Calculated properties

Ti2Ge (space group I4/mmm, #139) | MACE-MPA-0 (machine-learned potential) | energy relative to the P-62m structure 5.94 meV/atom